{"compound": "CaTe(100) deposited on Sr2Ge(100)", "method": "r2SCAN+rVV10 with HSE06 band edges", "valence band lineup (CaTe measured from Sr2Ge) [eV]": -1.80, "conduction band lineup (CaTe measured from Sr2Ge) [eV]": -0.564}
{"compound": "Pnma LaLuO3(001) on Fm-3m PbS(110)", "method": "r2SCAN+rVV10 with HSE06 band edges", "valence band lineup (LaLuO3 measured from PbS) [eV]": -1.97, "conduction band lineup (LaLuO3 measured from PbS) [eV]": 4.14}
{"compound": "SiO2(101) (P41212) deposited on RbPrSe2(0001)", "method": "r2SCAN+rVV10 with HSE06 band edges", "remark": "4f levels left out", "valence band lineup (SiO2 measured from RbPrSe2) [eV]": -4.95, "conduction band lineup (SiO2 measured from RbPrSe2) [eV]": 0.0928}
{"compound": "I4/mmm Cs2HgO2(001) on Fm-3m SrSe(100)", "method": "r2SCAN+rVV10 with HSE06 band edges", "valence band lineup (Cs2HgO2 measured from SrSe) [eV]": -2.25, "conduction band lineup (Cs2HgO2 measured from SrSe) [eV]": -1.79}
{"compound": "InAs(110) deposited on ZnSnSb2(110)", "method": "r2SCAN+rVV10 with HSE06 band edges", "valence band lineup (InAs measured from ZnSnSb2) [eV]": -0.586, "conduction band lineup (InAs measured from ZnSnSb2) [eV]": -0.657}
{"compound": "Fm-3m CaTe(100) on F-43m InP(110)", "method": "r2SCAN+rVV10 with HSE06 band edges", "valence band lineup (CaTe measured from InP) [eV]": 0.112, "conduction band lineup (CaTe measured from InP) [eV]": 0.754}
{"compound": "ZnSe(110) deposited on orthorhombic BaTiO3(010), fit 3", "method": "r2SCAN+rVV10 with HSE06 band edges", "valence band lineup (ZnSe measured from BaTiO3) [eV]": 1.90, "conduction band lineup (ZnSe measured from BaTiO3) [eV]": 0.727}
{"compound": "Pn-3m SiC2N4(100) on R3m Ga3PO7(11-20)", "method": "r2SCAN+rVV10 with HSE06 band edges", "valence band lineup (SiC2N4 measured from Ga3PO7) [eV]": 0.306, "conduction band lineup (SiC2N4 measured from Ga3PO7) [eV]": 0.402}
{"compound": "RbF(100) deposited on NaCl(100)", "method": "r2SCAN+rVV10 with HSE06 band edges", "valence band lineup (RbF measured from NaCl) [eV]": -1.56, "conduction band lineup (RbF measured from NaCl) [eV]": -0.501}
{"compound": "I41/a CaWO4(112) on Fm-3m CeO2(111)", "method": "r2SCAN+rVV10 with HSE06 band edges", "valence band lineup (CaWO4 measured from CeO2) [eV]": -0.109, "conduction band lineup (CaWO4 measured from CeO2) [eV]": 1.99}
{"compound": "Sr3SiO5(110) deposited on Si2N2O(100), fit 2", "method": "r2SCAN+rVV10 with HSE06 band edges", "valence band lineup (Sr3SiO5 measured from Si2N2O) [eV]": 2.90, "conduction band lineup (Sr3SiO5 measured from Si2N2O) [eV]": 1.86}
{"compound": "P-3m1 SrZn2P2(0001) on Pnma BiCuS2(100)", "method": "r2SCAN+rVV10 with HSE06 band edges", "valence band lineup (SrZn2P2 measured from BiCuS2) [eV]": 0.102, "conduction band lineup (SrZn2P2 measured from BiCuS2) [eV]": 0.345}